DFT results

$\mathrm{P_{Te}}$ in TiCu$_{3}$Te$_{3}$Se (space group R3m) (1 in 12) was studied in r2SCAN, where its cell parameter a equals 8.273 Å, its c-axis lattice parameter equals 9.969 Å, its average distance from the dopant site to its 4 nearest neighbors equals 2.302 Å and its change in cell volume per atom equals -1.851 %.

$\mathrm{Br_{Se}}$ (site 1 of 4) in Sc$_{2}$GeSe$_{4}$ (space group R3m) (1 in 16) was studied in r2SCAN+rVV10, where its cell parameter a equals 3.830 Å, its c-axis lattice parameter equals 39.72 Å, its average distance from the dopant site to its 3 nearest neighbors equals 2.763 Å and its change in cell volume per atom equals -1.378 %.